CrMo₂Pt₆Zn₃ (Cmmm) was studied in SevenNet-l3i5 (machine-learned potential) (remark: not the ground state), where its softest optical mode frequency at q = 0 (negative if unstable) equals 48.18 cm^-1.

Within optB86b-vdW+U+SOC, GdVO4 (P4/nbm) (-3% uniaxial strain along [110], other dimensions held) is found to have a maximum spin magnetic moment on a single atom of 6.799 μB and a maximum on-site orbital magnetic moment (absolute value) of 0.007 μB.

Within DSH, Rb2LiBi (Cmcm) (+2% biaxial strain in the (001) plane) is found to have a calculated minimum direct band gap of 1.331 eV.

Within HSE, TiNbTa₄ (F4̄3m) (on the lattice of TiNbCr4) is found to have a calculated band-gap energy of 0.0 eV.

Within MACE-MPA-0+D3(BJ) (machine-learned potential), Sc₄S₃O₄ (Amm2) is found to have a ΔHf of -2.9 eV per atom.

Cd6Se5S (P31m) was studied in GGA-PBEsol, where its average lattice thermal conductivity at 300 K equals 6.869 W/mK, its lattice thermal conductivity perpendicular to the c axis at 300 K equals 6.636 W/mK, its lattice contribution to the c-axis thermal conductivity at 300 K equals 7.335 W/mK and its Tr(κL)/3 at 300 K with zero isotopic mass variance equals 7.022 W/mK.

Within r²SCAN+rVV10, Rb₂MnGeS₄ (I4̄2m) (remark: doubtful: it includes the strain energy of another functional's geometry) is found to have a ΔHf of -1.2 eV per atom.

Within MACE-MPA-0 (machine-learned potential), CuPbSb (P2₁3) is found to have a volume of 25 Å3/atom.